Calculated properties

We ran DFT-PBEsol on Zr₁₂Ag₂ZnGa in Fm3̄ and found that its density of states N(E) averaged over approximately EF ± 0.4 eV is 0.986 states/eV per atom and its energy of mixing ΔE_mix (reference states: Zr₆AgGa and Zr₆AgZn, both in space group Pm3̄) is -0.466 meV per atom.

We ran DFT-PBEsol on a thin film exposing the (110) face of RhPt₄ (slab thickness ca. 9 Å, Miller indices {210} in the underlying cubic lattice, Ni substitution at the outermost Pt positions) (remark: doubtful) and found that its magnetic moment per atom is 0.23 μ_B/atom.

We ran DFT-PBEsol on ordered Al₁.₅Ga₀.₅S₂Se in Cm and found that its ΔHf is -0.89 eV/atom.

When a (010)-oriented NbVO₅ surface in P2₁/m (7.4 Å thick film) is calculated with DFT (r2SCAN), the E_vac − E_VBM is 7.15 eV.

When Ti₃MoCu₂ in P4/mmm is calculated with SG4 (remark: doubtful: it includes the strain energy of another functional's geometry), the ΔHf is -0.09 eV/atom.

We ran optB88-vdW on Nb₅Ir₄Rh in P4/mmm and found that its density of states N(E) averaged over approximately EF ± 0.2 eV is 0.828 states/eV per atom.

When MgCd4S3Se2 in Cm is calculated with GW (G0W0 from r²SCAN), the calculated largest spacing between adjacent energy levels near the Fermi level is 2.103 eV and the calculated ε(lowest unoccupied) − ε(highest occupied) is 2.103 eV.

We ran DFT (LDA) on Cl substituting for P in chalcopyrite CdGeP2 in I-42d (1 in 16) (remark: doubtful: it includes the strain energy of another functional's geometry) and found that its energy of substitution is 0.10 eV.

When a thin film exposing the (101̄0) face of Ag₅Al (~9 Å thick ({11-20} of the parent hexagonal lattice), outermost Ag replaced by Cu) is calculated with vdW-DF3-opt1 (remark: doubtful), the density of states N(E) averaged over approximately EF ± 0.2 eV is 0.353 states/eV per atom.

When Ta substituting for Ti (site 3 of 5) in Ti5Pd2NiSi8 in Pm (20% Ta) is calculated with DFT-PBEsol, the density of states N(E) averaged over approximately EF ± 0.4 eV is 0.491 states/eV per atom.

When Na₁₅PbLi₁₆S₁₆ in I4mm is calculated with DFT-PBEsol, the maximum atom-resolved spin moment is 0.278 Bohr magnetons.

When a (100)-oriented Cs₂HfCl₄Br₂ surface in C2/m (12.7 Å thick film) is calculated with r²SCAN+SOC (remark: doubtful: it includes the strain energy of another functional's geometry), the specific surface energy is 0.11 J/m2.

We ran DFT (r2SCAN) on a (110)-oriented Y₄RuNi₃ surface in P4/mmm (7.1 Å thick film) and found that its mean NN distance is 2.823 Å, its separation of the film's two opposite outermost atomic planes is 4.895 Å and its closest atom–atom distance is 2.715 Å.

When a (110)-oriented inverse Heusler Mn₂CoGa surface in F4̄3m (4.0 Å thick film) is calculated with HISS, the work function is 3.86 eV.

We ran DFT-PBEsol on the (111) surface of PuRh3 in Pm-3m (11.4 Å film) and found that its density of states N(E) averaged over approximately EF ± 0.2 eV is 4.237 states/eV per atom.

We ran DFT-PBEsol on Mg₇InSn₂ in I4/mmm and found that its ΔHf is -0.13 eV/atom.